Simulation summary

Task: estimate the DFT (PBEsol) result for orthorhombic FeMn3B2 (No. 42) (+2% biaxial strain in the (001) plane, other dimensions held).
Answer: softest optical mode frequency at q = 0 (negative if unstable) 236.5 cm^-1

Q: What does CHGNet 0.3.0 (machine-learned potential) give for orthorhombic BaCu3O4 (No. 65) (+3% uniaxial strain along [001])?
A: The softest optical mode frequency at q = 0 (negative if unstable) is 29.85 cm^-1.

Task: estimate the DFT (PBEsol) result for rhombohedral ordered Sc0.5Al0.5N (No. 160).
Answer: softest optical mode frequency at q = 0 (negative if unstable) 161.6 cm^-1, average κ_L at 300 K 74.74 W/(m K), in-plane (⊥ c) lattice thermal conductivity at 300 K 88.34 W/(m K), lattice thermal conductivity in the c direction at 300 K 47.55 W/(m K) and average κ_L at 300 K (isotopically pure) 74.80 W/(m K)

Q: What does PET-OMat-S (machine-learned potential) give for GaAlNSb (Cc)?
A: The softest optical mode frequency at q = 0 (negative if unstable) is 95.95 cm^-1.

Q: What does HSE06+D3(BJ) give for trigonal HfSnSe2Te2 (No. 164) (-1.2% uniaxial strain along [0001])?
A: The softest optical mode frequency at q = 0 (negative if unstable) is 31.60 cm^-1.

Q: What does r2SCAN+D3(BJ) give for Li2LaAlO4 (I-42m) (+1.6% biaxial strain in the (110) plane)?
A: The softest optical mode frequency at q = 0 (negative if unstable) is 174.6 cm^-1, the average electronic part of the relative permittivity is 3.537 and the orientationally averaged refractive index in the long-wavelength limit is 1.881.

Q: What does DFT (r2SCAN) give for monoclinic Ba2YAg5S6 (No. 12) (+0.5% biaxial strain in the (010) plane)?
A: The softest optical mode frequency at q = 0 (negative if unstable) is 31.91 cm^-1.

Q: What does BEEF-vdW give for cubic ScPtRhIn (No. 216)?
A: The softest optical mode frequency at q = 0 (negative if unstable) is 99.81 cm^-1.

Q: What does r2SCAN+rVV10 give for Ga2Te3 (R-3m)?
A: The softest optical mode frequency at q = 0 (negative if unstable) is -57.83 cm^-1.

Q: What does DFT (PBEsol) give for CrFeCoPb (F-43m)?
A: The softest optical mode frequency at q = 0 (negative if unstable) is 182.6 cm^-1.

Q: What does MACE-MPA-0 (machine-learned potential) give for monoclinic Zn4TaPN6 (No. 8)?
A: The softest optical mode frequency at q = 0 (negative if unstable) is 108.5 cm^-1.

Q: What does Stillinger-Weber (force field) give for trigonal ordered Zn0.5Hg0.5Se0.5Te0.5 (No. 156) (+1.5% biaxial strain in the (001) plane)?
A: The softest optical mode frequency at q = 0 (negative if unstable) is 27.62 cm^-1.

Task: estimate the DFT (r2SCAN) result for Ba2HfS2Se2 (I4/mmm).
Answer: softest optical mode frequency at q = 0 (negative if unstable) 60.41 cm^-1, average κ_L at 300 K 2.191 W/(m K), in-plane (⊥ c) lattice thermal conductivity at 300 K 2.546 W/(m K), lattice thermal conductivity in the c direction at 300 K 1.481 W/(m K) and average κ_L at 300 K (isotopically pure) 2.205 W/(m K)

Q: What does hybrid DFT (HSE06) give for tetragonal HfGa2Al (No. 139)?
A: The softest optical mode frequency at q = 0 (negative if unstable) is 94.13 cm^-1.

Q: What does DFT (PBEsol) give for tetragonal ZnAl2SnSb4 (No. 121)?
A: The softest optical mode frequency at q = 0 (negative if unstable) is 51.59 cm^-1.

Task: estimate the hybrid DFT (HSE06) result for cubic TaMnIrAl (No. 216) (+0.75% uniaxial strain along [111]).
Answer: softest optical mode frequency at q = 0 (negative if unstable) 174.5 cm^-1

Task: estimate the PET-OMat-S (machine-learned potential) result for rhombohedral SrCuZnGa (No. 160).
Answer: softest optical mode frequency at q = 0 (negative if unstable) 74.24 cm^-1

Q: What does DFT (r2SCAN) give for InGa5As6 (P-4m2)?
A: The softest optical mode frequency at q = 0 (negative if unstable) is 48.13 cm^-1, the average κ_L at 300 K is 22.80 W/(m K), the in-plane (⊥ c) lattice thermal conductivity at 300 K is 25.71 W/(m K), the lattice thermal conductivity in the c direction at 300 K is 16.96 W/(m K) and the average κ_L at 300 K (isotopically pure) is 23.11 W/(m K).

Q: What does DFT (PBEsol) give for Li2HgBr4 (I-42m)?
A: The softest optical mode frequency at q = 0 (negative if unstable) is 43.36 cm^-1, the average electronic part of the relative permittivity is 3.608, the orientationally averaged refractive index in the long-wavelength limit is 1.900 and the optical anisotropy Δn (n_e − n_o) is 0.015.

Task: estimate the DFT (r2SCAN) result for rhombohedral RbAlSe2 (No. 166).
Answer: softest optical mode frequency at q = 0 (negative if unstable) 72.88 cm^-1, average κ_L at 300 K 2.464 W/(m K), in-plane (⊥ c) lattice thermal conductivity at 300 K 2.699 W/(m K), lattice thermal conductivity in the c direction at 300 K 1.994 W/(m K) and average κ_L at 300 K (isotopically pure) 2.485 W/(m K)

Q: What does MACE-MPA-0 (machine-learned potential) give for trigonal ZrSiNbN3 (No. 156)?
A: The softest optical mode frequency at q = 0 (negative if unstable) is 118.3 cm^-1.

Task: estimate the hybrid DFT (HSE06) result for cubic Ti3GaB (No. 221).
Answer: softest optical mode frequency at q = 0 (negative if unstable) 156.7 cm^-1

Task: estimate the DFT (r2SCAN) result for trigonal Cu3In3SeS5 (No. 157).
Answer: softest optical mode frequency at q = 0 (negative if unstable) 41.36 cm^-1

Q: What does hybrid DFT (HSE06) give for L12 HfPt3 (No. 221) (-2.25% biaxial strain in the (001) plane, other dimensions held)?
A: The softest optical mode frequency at q = 0 (negative if unstable) is 124.1 cm^-1.